r²SCAN+rVV10 gives C₃H₅N₂NaO₄S [P2₁/c, monoclinic] a K/μ of 1.96, a longitudinal wave velocity of 4.60 km/s, a shear wave velocity of 2.53 km/s, an average sound velocity of 2.82 km/s, a Debye temperature T_D of 391 K and an amorphous limit of the lattice thermal conductivity of 1.2 W/mK. r2SCAN meta-GGA predicts that Ti(AsO₄)F [C2/c, monoclinic] has a K/μ of 1.33, a longitudinal wave velocity of 5.85 km/s, a shear wave velocity of 3.58 km/s, an average sound velocity of 3.96 km/s, a Debye temperature T_D of 503 K and an amorphous limit of the lattice thermal conductivity of 1.3 W/mK. r2SCAN meta-GGA gives BaCa₅Mg₆ [Cmmm, orthorhombic] (remark: metallic, and in good metals electrons carry most of the heat) a K/μ of 1.76, a longitudinal wave velocity of 4.55 km/s, a shear wave velocity of 2.58 km/s, an average sound velocity of 2.87 km/s, a Debye temperature T_D of 267 K and an amorphous limit of the lattice thermal conductivity of 0.53 W/mK. r2SCAN meta-GGA gives LiNbCoAl [F-43m] a K/μ of 1.52, a longitudinal wave velocity of 6.99 km/s, a shear wave velocity of 4.14 km/s, an average sound velocity of 4.58 km/s, a Debye temperature T_D of 581 K and an amorphous limit of the lattice thermal conductivity of 1.5 W/mK. r2SCAN meta-GGA gives YSc₄In₁₅ [P4/mmm, tetragonal] (remark: metallic, and in good metals electrons carry most of the heat) a K/μ of 2.52, a longitudinal wave velocity of 3.68 km/s, a shear wave velocity of 1.88 km/s, an average sound velocity of 2.10 km/s, a Debye temperature T_D of 220 K and an amorphous limit of the lattice thermal conductivity of 0.51 W/mK. r2SCAN meta-GGA gives AgHg₂PO₄ [Pbam, orthorhombic] a K/μ of 2.71, a longitudinal wave velocity of 3.62 km/s, a shear wave velocity of 1.80 km/s, an average sound velocity of 2.02 km/s, a Debye temperature T_D of 241 K and an amorphous limit of the lattice thermal conductivity of 0.64 W/mK. r2SCAN meta-GGA gives SrCa₂Al₆ [P6/mmm, hexagonal] (remark: metallic, and in good metals electrons carry most of the heat) a K/μ of 1.20, a longitudinal wave velocity of 5.91 km/s, a shear wave velocity of 3.71 km/s, an average sound velocity of 4.08 km/s, a Debye temperature T_D of 420 K and an amorphous limit of the lattice thermal conductivity of 0.89 W/mK. r2SCAN meta-GGA predicts that Cd2Sb2O7 [Fd-3m] has a K/μ of 1.90, a longitudinal wave velocity of 6.56 km/s, a shear wave velocity of 3.65 km/s, an average sound velocity of 4.06 km/s, a Debye temperature T_D of 522 K and an amorphous limit of the lattice thermal conductivity of 1.4 W/mK.